Calculated properties

We ran GGA-PBE on Cs2InAlBr2Cl4 [I4/mmm] (remark: doubtful: the cell and its end members may not have kept one structure) and found that its energy of mixing from Cs2InAlBr6 and Cs2InAlCl6 in the Fm-3m structure is 1.701 meV/atom.